DFT results

AlIn₂P₃ (No. 164), P3m1 ordered phase, 33% dissimilar pairs | DFT-PBE | D_calc 4.948 g/cm^3 | average nearest-neighbor distance 2.658 angstrom | cell parameter a 3.812 angstrom | unit cell dimension c 18.64 angstrom
CuInS2 (Pmn21) | DFT-PBE | D_calc 4.576 g/cm^3 | average nearest-neighbor distance 2.365 angstrom | cell parameter a 3.982 angstrom | lattice parameter b 7.947 angstrom | unit cell dimension c 5.561 angstrom | average distance from the In site to its 4 nearest neighbors 2.540 angstrom [measured: CuInS2 (chalcopyrite, I-42d): density = 4.75 g/cm³]
ordered K₀.₅Na₀.₅ZnF₃ (No. 225), +1.5% [001] uniaxial strain | DFT-PBE | D_calc 3.681 g/cm^3 | average nearest-neighbor distance 2.217 angstrom | smallest first-neighbour distance of potassium 2.885 angstrom | longest K–neighbour distance in the first coordination sphere 2.913 angstrom | average strain perpendicular to the loading direction -0.394 %
TiWN₂ (No. 156) | DFT-PBE | D_calc 10.73 g/cm^3 | average nearest-neighbor distance 2.146 angstrom | cell parameter a 2.872 angstrom | unit cell dimension c 11.25 angstrom | average distance from the Ti site to its 6 nearest neighbors 2.166 angstrom
Al₄NiCu₃ (No. 146) | DFT-PBEsol | D_calc 5.736 g/cm^3 | average nearest-neighbor distance 2.450 angstrom
ordered Si₀.₅Sn₀.₅ (No. 221) | DFT (r2SCAN) | D_calc 5.764 g/cm^3 | average nearest-neighbor distance 3.017 angstrom | cell parameter a 3.484 angstrom | minimum pair distance r_min around Sn sites 3.017 angstrom
ordered InP₀.₇₅Sb₀.₂₅ (No. 8) | DFT-PBEsol | D_calc 5.089 g/cm^3 | average nearest-neighbor distance 2.573 angstrom | cell parameter a 14.16 angstrom | lattice parameter b 4.263 angstrom | unit cell dimension c 7.399 angstrom | angle β between the conventional lattice vectors a and c 100.0 °
ordered SnZr₀.₅Ti₀.₅O₃ (No. 25) | DFT-PBE | D_calc 5.447 g/cm^3 | average nearest-neighbor distance 2.008 angstrom | cell parameter a 3.961 angstrom | lattice parameter b 7.853 angstrom | unit cell dimension c 4.632 angstrom | average distance from the Sn site to its 4 nearest neighbors 2.408 angstrom